{"compound": "α-cristobalite SiO2(101) with 4.9 single silanols per nm²", "system": "band of the antisymmetric deformation of CH3 bonded to N (the higher in wavenumber of 2 such; one mode per cell) at the reacting site before the step O-Hf(NEtMe)(OH)2* + H2O → O-Hf(OH)3* + HNEtMe (earlier: Hf(NEtMe)4 binds at O-H and loses NEtMe as HNEtMe, then H2O replaces the grafted group's NEtMe with OH, releasing HNEtMe (twice)), 1.6 nm² cell", "method": "r2SCAN+rVV10", "remark": "not checked against measurements", "surface-normal component of the infrared intensity per cell [km/mol]": 5.6}